Simulation summary

Compound & Symmetry & System & Method & Atomic volume [Å^3/atom] \\
\hline
orthorhombic Co$_{3}$Ga intermetallic & Cmcm & spin-restricted & r²SCAN & 10.8 \\
rhombohedral Cd$_{3}$Sn$_{2}$S$_{3}$Se$_{2}$ & R3m & - & GGA-PBEsol & 29.0 \\
rhombohedral scandium titanium vanadium oxide (ScTi$_{2}$VO$_{6}$) & R3 & - & r²SCAN & 10.8 \\
monoclinic Ge$_{6}$Se$_{5}$Te & C2/m & at a pressure of 1 GPa & BEEF-vdW & 24.5 \\